Computed values

BAs [#216], uniaxial strain εzz, z ⊥ (111), εxx = εyy = εxy = 0 | DFT (PBEsol) (remark: not checked against measurements) | uniaxial-strain ideal strength σ_ideal at the first Cauchy stress maximum 28.8 GPa | nominal tensile strain at the stress maximum 15 %
GeTe [R3m], polar rhombohedral structure, in uniaxial strain normal to (0001), lateral lattice held | DFT (PBEsol) (remark: not checked against measurements; the functionals may not fail in the same way) | uniaxial-strain ideal strength σ_ideal at the first Cauchy stress maximum 3.70 GPa | nominal tensile strain at the stress maximum 18 %
InAs [#216], uniaxial strain εzz, z ⊥ (111), εxx = εyy = εxy = 0 | r2SCAN meta-GGA (remark: not checked against measurements) | uniaxial-strain ideal strength σ_ideal at the first Cauchy stress maximum 9.99 GPa | nominal tensile strain at the stress maximum 15 % | ideal strength normalized by the longitudinal modulus 0.092
ZnO [P63mc], wurtzite structure, in uniaxial strain normal to (10-10), lateral lattice held | DFT (PBEsol) (remark: not checked against measurements) | uniaxial-strain ideal strength σ_ideal at the first Cauchy stress maximum 24.7 GPa | nominal tensile strain at the stress maximum 16.4 %
NiSi [#62], MnP-type phase, cell edges b < a < c, uniaxial strain ⊥ (001), laterally clamped | RPBE (remark: not checked against measurements; not well converged with the k-mesh, so an early peak may not be real; in r2SCAN an instability sets in before the peak) | uniaxial-strain ideal strength σ_ideal at the first Cauchy stress maximum 25.4 GPa | nominal tensile strain at the stress maximum 31.8 %